First-principles data

Task: estimate the r²SCAN shifted to the HSE06 gap result for KAuP2 in C2/c.
Answer: refractive index at 589 nm (along b) 2.64, refractive index at 589 nm (at 24° from c) 3.07 and refractive index at 589 nm (at 58° from a) 3.64

Q: What does r²SCAN shifted to the HSE06 gap give for Au2BaF8 in #97?
A: The refractive index at 589 nm (across c) is 1.56 and the refractive index at 589 nm (along c) is 1.67.

Task: estimate the r²SCAN+rVV10 shifted to the HSE06 gap result for La2Te2S in Cmc21.
Answer: refractive index at 589 nm (along a) 3.22, refractive index at 589 nm (along b) 3.14 and refractive index at 589 nm (along c) 3.20

Q: What does r²SCAN shifted to the HSE06 gap give for GaRbH2 in #62?
A: The refractive index at 589 nm (along a) is 2.04, the refractive index at 589 nm (along b) is 3.97 and the refractive index at 589 nm (along c) is 2.01.

Q: What does r²SCAN+U+rVV10 shifted to the HSE06 gap give for VKAsI6 in #149?
A: The refractive index at 589 nm (across c) is 2.63 and the refractive index at 589 nm (along c) is 2.45.

Q: What does r²SCAN shifted to the HSE06 gap give for Mo2O4(P2O7) in Pnma?
A: The refractive index at 589 nm (along a) is 1.88, the refractive index at 589 nm (along b) is 1.85 and the refractive index at 589 nm (along c) is 2.01.

Q: What does r²SCAN shifted to the HSE06 gap+SOC give for NpPa3Cs2O12 in #166?
A: The refractive index at 589 nm (across c) is 1.99 and the refractive index at 589 nm (along c) is 2.01.

Task: estimate the r²SCAN shifted to the HSE06 gap+SOC result for Cs2LiNp3O12 in R-3m.
Answer: refractive index at 589 nm (across c) 2.32 and refractive index at 589 nm (along c) 2.05

Task: estimate the r²SCAN+U shifted to the HSE06 gap result for MnKRbO4 in #62.
Answer: refractive index at 589 nm (along a) 2.05, refractive index at 589 nm (along b) 1.99 and refractive index at 589 nm (along c) 2.01

Q: What does r²SCAN+U shifted to the HSE06 gap give for CoZnP2O7 in #2?
A: The refractive index at 589 nm (at 8° from c) is 1.71, the refractive index at 589 nm (at 27° from a) is 1.74 and the refractive index at 589 nm (at 38° from b) is 1.75.

Task: estimate the r²SCAN shifted to the HSE06 gap+SOC result for CdBiSe2I in #12.
Answer: refractive index at 589 nm (at 34° from c) 3.60, refractive index at 589 nm (at 35° from a) 4.16 and refractive index at 589 nm (along b) 4.59

Q: What does r²SCAN+rVV10 shifted to the HSE06 gap give for MnTl2GeTe4 in #121?
A: The refractive index at 589 nm (across c) is 4.10 and the refractive index at 589 nm (along c) is 4.23.

Task: estimate the r²SCAN shifted to the HSE06 gap result for AgSeH in #40.
Answer: refractive index at 589 nm (along a) 2.42, refractive index at 589 nm (along b) 2.71 and refractive index at 589 nm (along c) 2.66

Task: estimate the r²SCAN shifted to the HSE06 gap result for ErTlF4 in #63.
Answer: refractive index at 589 nm (along a) 1.61, refractive index at 589 nm (along b) 1.62 and refractive index at 589 nm (along c) 1.60

Q: What does r²SCAN+rVV10 shifted to the HSE06 gap give for C8H6Cl2CuN2 in #12?
A: The refractive index at 589 nm (at 30° from a) is 1.80, the refractive index at 589 nm (along b) is 2.09 and the refractive index at 589 nm (at 47° from c) is 2.21.

Q: What does r²SCAN+rVV10 shifted to the HSE06 gap give for SrGe3Se4 in #6?
A: The refractive index at 589 nm (at 38° from a) is 3.70, the refractive index at 589 nm (at 38° from c) is 3.87 and the refractive index at 589 nm (along b) is 4.66.

Q: What does r²SCAN+rVV10 shifted to the HSE06 gap give for C11H11NO4 in #2?
A: The refractive index at 589 nm (along a) is 1.56, the refractive index at 589 nm (at 19° from b) is 2.02 and the refractive index at 589 nm (at 29° from c) is 2.26.

Q: What does r²SCAN shifted to the HSE06 gap give for ordered Mg0.5Cd0.5S in #166?
A: The refractive index at 589 nm (across c) is 2.54 and the refractive index at 589 nm (along c) is 2.57.

Q: What does r²SCAN+rVV10 shifted to the HSE06 gap give for SrAg2Br4 in C2/m?
A: The refractive index at 589 nm (nearly perpendicular to the bc plane) is 1.92, the refractive index at 589 nm (at 3° from c) is 1.96 and the refractive index at 589 nm (along b) is 1.99.

Q: What does r²SCAN+U shifted to the HSE06 gap give for MoTaO5 in #15?
A: The refractive index at 589 nm (along c) is 2.42, the refractive index at 589 nm (along b) is 2.60 and the refractive index at 589 nm (perpendicular to the bc plane) is 3.18.

Task: estimate the r²SCAN shifted to the HSE06 gap result for IrCaTeO6 in #163.
Answer: refractive index at 589 nm (across c) 2.50 and refractive index at 589 nm (along c) 2.20

Task: estimate the r²SCAN shifted to the HSE06 gap result for GeTaP3O12 in #161.
Answer: refractive index at 589 nm (across c) 1.71 and refractive index at 589 nm (along c) 1.69

Q: What does r²SCAN shifted to the HSE06 gap give for CaBiBF10 in #14?
A: The refractive index at 589 nm (along a) is 1.47, the refractive index at 589 nm (perpendicular to the ab plane) is 1.49 and the refractive index at 589 nm (along b) is 1.50.

Q: What does r²SCAN+rVV10 shifted to the HSE06 gap give for orthorhombic SiP2 in Pbam?
A: The refractive index at 589 nm (along a) is 3.33, the refractive index at 589 nm (along b) is 3.23 and the refractive index at 589 nm (along c) is 3.45.